NaBSe2 in I-42d, on the lattice of AgBSe2; M08-HX; calculated smallest direct gap: 5.413 eV
mercury telluride (HgTe) in P6₃/mmc, no. 194, 1 GPa; GGA-PBEsol (remark: doubtful); mean Fermi velocity: 3.633 10⁵ m/s
Co-Pd-Cu compound Co₂PdCu₂ in C2/m, no. 12; EAM (force field); lowest optical phonon at the zone centre (negative if imaginary): 107.7 cm⁻¹
palladium aluminum fluoride PdAlF₆ in C2/m, no. 12, lattice parameters set to PdInF₆ values; mTASK (remark: doubtful: the average over energy may be far from the value at the Fermi level itself, and can even change the other way); density of states within about 0.2 eV of the Fermi level: 0.680 states/eV per atom